Calculated properties

orthorhombic Mg2CdZn2Se5 (space group Imm2)
functional: DFT-LDA
computed band gap Eg: 1.22 eV

monoclinic Pt3NiGe2Si2 (space group Pm), -1.2% strain applied along the [001] axis
functional: revPBE
D(E) averaged from about 0.4 eV below to about 0.4 eV above EF: 0.303 states/eV per atom
elastic strain energy: 0.757 meV per atom
longitudinal stress in uniaxial tension (+) or compression (−): -1.565 GPa

HfTi3O8 (space group P2/m), -1.5% biaxial strain in the (100) plane, other dimensions held
functional: DFT-LDA
computed smallest valence-to-conduction band gap at the same k-point: 2.087 eV

tetragonal ordered Ti0.75Zr0.25O2 (space group P-4m2)
functional: GGA-PBE
cell volume per atom: 10.5 Å^3/atom